crystal & space group & functional & remark & formation energy [eV per atom] & measured \\
\hline
PtAl & R-3m & DFT (LDA) & doubtful: it includes the strain energy of another functional's geometry & -0.8 & PtAl (P213): formation enthalpy -47.95 kcal/mol (298 K) \\
ordered Cd$_{0.125}$Hg$_{0.375}$Zn$_{0.5}$Te & P3m1 & DFT-r2SCAN & - & -0.4 & - \\
Ag2InNiF8 & P2/m & DFT (LDA) & doubtful: it includes the strain energy of another functional's geometry & -1.9 & - \\
InSbSe$_{3}$ & Cc & DFT-r2SCAN & doubtful: it includes the strain energy of another functional's geometry & -0.4 & - \\
LuCuSSe & C2/m & DFT (LDA) & doubtful: it includes the strain energy of another functional's geometry & -1.3 & - \\
ZrRuAs & P-62m & rSCAN & doubtful: it includes the strain energy of another functional's geometry & -1.0 & - \\
Y$_{3}$SiN & Pm-3m & PET-OMat-S (machine-learned potential) & - & -1.0 & - \\
C$_{18}$H$_{10}$Cl$_{2}$P$_{2}$O$_{4}$ & P2$_{1}$/c & r2SCAN+rVV10 & doubtful: it includes the strain energy of another functional's geometry & -0.2 & - \\
WSTe & Aem2 & rev-vdW-DF2 & - & -0.3 & - \\
BaHfNb$_{2}$O$_{8}$ & P-3m1 & DFT-r2SCAN & - & -3.2 & - \\
Zr$_{3}$AlO & Cmcm & SevenNet-l3i5 (machine-learned potential) & - & -1.3 & - \\
Co$_{5}$CuGa$_{4}$ & P4/mmm & DFT-PBEsol & - & -0.2 & - \\
PdCuPSeS & Cmc2$_{1}$ & SevenNet-0 (machine-learned potential) & doubtful: it relaxed to a cell whose proportions differ from the given one's by over 8% & -0.3 & - \\
chalcopyrite CdGeAs2 & I-42d & WC & - & 0.0 & formation enthalpy -64.8 kJ/mol, or -0.168 eV/atom \\
RuCoPtPd & Pmmm & PET-OMat-S (machine-learned potential) & - & 0.1 & - \\
NpSn3 & Pm-3m & SevenNet-l3i5 (machine-learned potential) & - & -0.1 & - \\
In4Si3GeO14 & R-3m & MACE-MPA-0 (machine-learned potential) & - & -2.2 & - \\
Hf$_{2}$Sn$_{3}$Te$_{10}$ & P-3m1 & MS-B86bl & doubtful: it includes the strain energy of another functional's geometry & -0.4 & - \\
YScZn6 & P4/mmm & PET-MAD-S 1.6 (machine-learned potential) & - & -0.3 & - \\
Sc$_{4}$Ru$_{2}$NiGa & R-3m & DFT-HSE06 & doubtful: it includes the strain energy of another functional's geometry & -0.7 & - \\
LaGdGeN2O2 & P3m1 & DFT-r2SCAN & - & -1.9 & - \\
In$_{2}$GaP$_{3}$ & P-4m2 & DFT-PBEsol & - & -0.3 & - \\
Bi$_{2}$Al$_{3}$P$_{3}$S$_{3}$ & Pmm2 & DFT (LDA) & doubtful: it includes the strain energy of another functional's geometry & -0.4 & - \\
FeIr2Ga3 & P4/mmm & DFT (LDA) & - & -0.4 & - \\
Al7P2AsSb4 & R3m & DFT-PBEsol & - & -0.2 & - \\
ordered Hf$_{0.5}$Zr$_{0.5}$Se$_{2}$ & P2/m & OFR2 & doubtful: it includes the strain energy of another functional's geometry & -1.5 & - \\
ScPt$_{2}$Sn & Cmcm & DFT-HSE06 & - & -1.1 & - \\
Pb$_{2}$Al$_{2}$O$_{5}$ & Immm & DFT-r2SCAN & - & -2.0 & - \\
Pt$_{3}$MoSe$_{6}$Te$_{2}$ & Pmm2 & r2SCAN+D3(BJ) & - & -0.1 & - \\
Ta$_{6}$FeBi$_{2}$ & P-62m & WC & - & 0.2 & - \\
Ni3Cu2Al & C2/m & DFT-HSE06 & doubtful: it includes the strain energy of another functional's geometry & -0.2 & - \\
Au$_{7}$Cu & Cmmm & DFT-HSE06 & doubtful: it relaxed to a cell whose proportions differ from the given one's by over 8% & 0.0 & - \\